Computed values

InPO4 (space group Pnma)
functional: derived from a search for surface states (r2SCAN)
bulk bandgap retention at the surface with a semilocal functional: 74 %

LiCu4Sb (space group F-43m), face: (1 0 0)
functional: a learned potential, on slabs that it relaxed and DFT didn't
⟨γ⟩_Wulff (MLIP-relaxed slabs, not DFT-relaxed): 1.32 J m⁻²
percentage area of the dominant form in the equilibrium habit, from slabs optimised with a machine-learned interatomic potential and not DFT: 25 %
Wulff shape flatness (MLIP-relaxed slabs, no DFT relaxation): 1
elongation of the Wulff polyhedron based on surface slabs relaxed by a machine-learned force field instead of DFT: 1
equilibrium morphology sphericity (slabs optimised by ML potential, not by DFT): 0.98
A({100})/A_total in the Wulff construction (slabs relaxed by MLIP only, not DFT): 20 %